Computed values

We ran HISS on missing oxygen atom in an amorphous InGaZnO₄ network quenched at 270 K/ps (simulation cell of 168 atoms, sample ID 4) (remark: a learned potential made the glass; not checked against measurements) and found that its energy separation EC − ET for the +2/0 transition between the lowest-energy sites of the two charge states is -0.16 eV.